[PBE] marcasite-type iron diselenide (#58), neutral Se(i), 24-atom supercell (remark: doubtful): total magnetic moment per cell = 1.997 μ_B
[rev-vdW-DF2] WMo (Cmmm), (010) surface, 11.1 Å film: work function Φ = 4.83 eV